Calculated properties

At the DFT (r2SCAN) level, tetragonal Ta5MnRu4 (P4/mmm) shows a largest on-site spin moment (sphere-integrated) of 0.13 μB.
At the hybrid DFT (HSE06) level, hexagonal EuZnPH (P63mc) shows a calculated smallest valence-to-conduction band separation at the same k-point of 0.84 eV.
At the DFT (r2SCAN) level, orthorhombic La4Rh8P9 (Cmcm) shows an unscreened Drude ħω_p of 1.92 eV, a minimum unscreened plasma energy over polarizations of 1.30 eV, a lowest volume plasmon energy E_p of 18.21 eV, an α_s (opaque sample) of 50 %, a luminous transmittance of a 10 nm thick film of 27 % and an energy width ΔE of the hyperbolic window of 0.00 eV.
At the DFT (r2SCAN) level, Sc4Mg5Co2 (P2/m) shows a Sc 3d orbital occupancy per atom of 2.1, a barycentre of the filled part of the Sc 3d band referenced to the Fermi energy of -1.44 eV, a Co 3d orbital occupancy per atom of 8.0 and a barycentre of the filled part of the Co 3d band referenced to the Fermi energy of -1.91 eV.
According to r²SCAN+U+rVV10, orthorhombic TlCrCl3 (Pnma) has a conduction-band effective mass of 1.60 m_0.
At the r²SCAN+rVV10 level, CsDyCdTe3 (Cmcm) shows an a-axis electron effective mass of 0.23 m_0, an electron effective mass along c of 1.3 m_0 and a b-axis electron effective mass of 2.7 m_0.
According to DFT (r2SCAN), orthorhombic CaAgAu3 (Cmcm) has an EFG V_zz (Ca) of 3.23 ×10²¹ V/m², an electric field gradient asymmetry η at the calcium nucleus of 0.15, a Ca quadrupolar coupling constant C_Q (absolute value) of 3.19 MHz, a maximum calcium nuclear quadrupole resonance (NQR) frequency of 0.682 MHz, an EFG V_zz (Ag) of 11.3 ×10²¹ V/m² and an electric field gradient asymmetry η at the silver nucleus of 0.41.
According to DFT (r2SCAN), monoclinic La2Co2Zn3 (C2/m) has a first-neighbor distance r(Co–Co) of 2.31 Å, a nearest-neighbour Co–Zn distance of 2.44 Å, a first-neighbor distance r(Zn–Zn) of 2.57 Å and a nearest-neighbour La–Co distance of 2.95 Å.
According to r²SCAN+rVV10, monoclinic PtTeS (C2/m) has a CIE L* of 78, an a* coordinate in CIELAB color space of -1, a b* value of -3 and a C* of 3.
According to DFT (r2SCAN), tetragonal BaIn4Sn3 (P4/mmm) has an elastic constant C11 of 63.0 GPa, an elastic constant C12 of 39.2 GPa, an elastic constant C13 of 23.8 GPa, an elastic constant C33 of 64.5 GPa, an elastic constant C44 of 16.2 GPa and an elastic constant C66 of 5.0 GPa.
At the DFT (r2SCAN) level, GdNiZn (P-62m) shows a total magnetic moment per atom of 0.0 Bohr magnetons per atom.
According to DFT (r2SCAN), orthorhombic Sr2NiGe3 (Fmmm) has a Ni 3d orbital occupancy per atom of 9.0, a barycentre of the filled part of the Ni 3d band referenced to the Fermi energy of -1.58 eV, a Ge 4s orbital occupancy per atom of 1.5, a barycentre of the filled part of the Ge 4s band referenced to the Fermi energy of -8.51 eV, a Ge 4p orbital occupancy per atom of 3.3 and a barycentre of the filled part of the Ge 4p band referenced to the Fermi energy of -2.50 eV.
According to DFT (r2SCAN), tetragonal SrMg2Ag2 (I4/mmm) has a bulk modulus B_0 of 43 GPa.
According to r²SCAN+U, orthorhombic Sr4Fe4O11 (Pnnm) has a mean Bader basin volume V_Bader of Sr of 15.7 Å^3, a mean Bader basin volume V_Bader of Fe of 7.9 Å^3 and a mean Bader basin volume V_Bader of O of 12.6 Å^3.
According to DFT (r2SCAN), Sr2NiIr3As4 (P-4m2) has an As 4p orbital occupancy per atom of 3.7 and a barycentre of the filled part of the As 4p band referenced to the Fermi energy of -4.42 eV.
At the DFT (r2SCAN) level, cubic NaSrTlSn (F-43m) shows an energy separation ΔE to the next valence band of 0.37 eV.
At the DFT (r2SCAN) level, trigonal FeCo5 (P-3m1) shows an interband imaginary permittivity ε″ at 0.5 eV of 51, an interband imaginary permittivity ε″ at 0.75 eV of 27, an interband imaginary permittivity ε″ at 1 eV of 18, an interband imaginary permittivity ε″ at 1.25 eV of 9.0, an interband imaginary permittivity ε″ at 1.5 eV of 7.3 and an interband imaginary permittivity ε″ at 2 eV of 12.
According to DFT (r2SCAN), trigonal K3AcNb2O8 (P-3m1) has an E above hull of 62 meV/atom, a cohesive energy of 5.76 eV per atom, a volumetric mass density of 3.99 g cm⁻³ and a formation energy per atom including spin-orbit coupling of -2.781 eV per atom.
At the DFT (r2SCAN) level, triclinic Ge12Si17P3 (P1) shows a P 3p orbital occupancy per atom of 3.6 and a barycentre of the filled part of the P 3p band referenced to the Fermi energy of -5.05 eV.
According to DFT (r2SCAN), tetragonal La6AgIn (I4/mmm) has a mean Bader basin volume V_Bader of La of 32.4 Å^3, a mean Bader basin volume V_Bader of Ag of 32.8 Å^3 and a mean Bader basin volume V_Bader of In of 34.2 Å^3.
According to DFT (r2SCAN), tetragonal HfTiIr2Cu2Ga2 (P-4m2) has a G of 36.2 GPa, a Young's modulus of 102 GPa, a lateral contraction ratio ν of 0.41, a volumetric mass density of 12.5 g cm⁻³, an incompressibility K of 190 GPa and a universal anisotropic index of 4.4.
According to r²SCAN+rVV10, rhombohedral KNa2LaBr6 (R3) has an energy separation ΔE to the next valence band of 0.00 eV.
According to r²SCAN+rVV10, PtAu2Sb6 (P-31m) has a G of 33.2 GPa, a Young's modulus of 88.6 GPa, a lateral contraction ratio ν of 0.34, a volumetric mass density of 9.58 g cm⁻³, an incompressibility K of 88.9 GPa and a universal anisotropic index of 0.22.
According to DFT (r2SCAN), tetragonal RhPd2Cu5 (I4/mmm) has an average interband dielectric loss factor ε″ over the 800–2500 nm band of 44.
According to DFT (r2SCAN), Cs2NaAg3F12 (R-3) has a heat of formation of -1.9 eV per atom.
At the DFT (r2SCAN) level, monoclinic CsUVO6 (P21/c) shows a calculated energy band gap of 2.4 eV.
According to DFT (r2SCAN), orthorhombic MoPt2 (Immm) has an orbital-resolved DOS at E_F for Mo 4d (eV⁻¹ per Mo atom) of 0.95 and an orbital-resolved DOS at E_F for Pt 5d (eV⁻¹ per Pt atom) of 0.34.
At the DFT (r2SCAN) level, orthorhombic GdTc4Ge2 (Cmmm) shows a volume per atom of 17 Å3/atom.
According to DFT (r2SCAN), monoclinic CaMgSi2O6 (C2/c) has a Si 3p orbital occupancy per atom of 0.9, a silicon 3p band centre (filled states only, valence band top at zero) of -3.90 eV, an O 2p orbital occupancy per atom of 5.3 and an oxygen 2p band centre (filled states only, valence band top at zero) of -2.10 eV.
At the r²SCAN+rVV10 level, CsLi2Br2Cl (Cmcm) shows a mean Bader basin volume V_Bader of Cs of 39.5 Å^3, a mean Bader basin volume V_Bader of Li of 3.5 Å^3, a mean Bader basin volume V_Bader of Br of 43.9 Å^3 and a mean Bader basin volume V_Bader of Cl of 36.4 Å^3.
According to DFT (r2SCAN), monoclinic Y6C2TeS3 (C2/m) has a volume per atom of 21 Å3/atom.
According to DFT (r2SCAN), rhombohedral Sc4Rh3Pd (R-3m) has a volume per atom of 17 Å3/atom.